Computed values

1. ordered Mg$_{0.75}$Cd$_{0.25}$F$_2$ in No. 65, +3% biaxial strain in (100), no Poisson relaxation: GGA-PBEsol (remark: without LO-TO splitting) ω$_{max}$(Γ) 462 cm⁻¹
2. Nb5C4N in R-3m: HSE (remark: without LO-TO splitting) ω$_{max}$(Γ) 666 cm⁻¹
3. HfIn$_5$Ir in No. 123: GGA-PBEsol (remark: without LO-TO splitting) ω$_{max}$(Γ) 188 cm⁻¹
4. C$_{20}$H$_{18}$ in No. 5: PET-MAD-S 1.6+D3(BJ) (machine-learned potential) (remark: without LO-TO splitting) ω$_{max}$(Γ) 3176 cm⁻¹
5. cubic perovskite sodium niobate, at a pressure of 2 GPa: PET-OMat-S+D3(BJ) (machine-learned potential) (remark: without LO-TO splitting) ω$_{max}$(Γ) 543 cm⁻¹
6. AgCuGa$_3$Ni$_3$ in No. 25: SevenNet-0 (machine-learned potential) (remark: without LO-TO splitting) ω$_{max}$(Γ) 247 cm⁻¹
7. Li$_3$NbSeTe$_3$ in No. 160: r²SCAN (remark: without LO-TO splitting) ω$_{max}$(Γ) 384 cm⁻¹
8. Ba2SrRuO6 in R-3: MACE-MPA-0 (machine-learned potential) (remark: without LO-TO splitting) ω$_{max}$(Γ) 685 cm⁻¹
9. Co$_2$PdPt in No. 47: EAM (force field) (remark: without LO-TO splitting) ω$_{max}$(Γ) 256 cm⁻¹
10. In3AlP3Bi in Pm: PET-OMAD-S (machine-learned potential) (remark: without LO-TO splitting) ω$_{max}$(Γ) 379 cm⁻¹
11. ordered Cs$_{0.5}$Li$_{1.5}$S in No. 115: GGA-PBEsol (remark: without LO-TO splitting) ω$_{max}$(Γ) 356 cm⁻¹
12. Co5NiCu in I4mm: SevenNet-0 (machine-learned potential) (remark: without LO-TO splitting) ω$_{max}$(Γ) 260 cm⁻¹